According to DFT-PBEsol, monoclinic Cu2Ni2AgAuIn4 (No. 8) has a density of 9.800 g/cm³, a mean distance to the nearest neighbour of 2.563 Å, a lattice constant a of 12.90 Å, a lattice constant b of 4.335 Å, a lattice constant c of 7.517 Å and a β of the conventional cell of 125.6 °.
At the DFT-r2SCAN level, triclinic CaIn2PbI3Br3 (No. 1) shows a density of 4.465 g/cm³, a mean distance to the nearest neighbour of 3.045 Å, a lattice constant a of 7.891 Å, a lattice constant b of 8.278 Å, a lattice constant c of 8.348 Å and a mean distance from Br to its 4 nearest neighbours of 3.192 Å.